Simulation summary

Calculations on an isolated slab with 4 metal-atom layers built from bulk ferroelectric Pca21 HfO₂ in the (111) orientation (polar axis c, with 4 H2O taken up on each face and 1 × (H⁺ taken off on the positive face and H⁺ added on the negative face) per 45 Å² cell) with r²SCAN+rVV10 (remark: the same calculation in HSE06 missed its lab check; some molecules are loosely bound and turn easily; sensitive to the arrangement of H; the k-mesh can miss a band edge) yield a depth of the bulk valence band maximum below the vacuum level of the positive polar face of 6.23 eV and a bulk-referenced IP on the negative side of the polarization of 5.29 eV.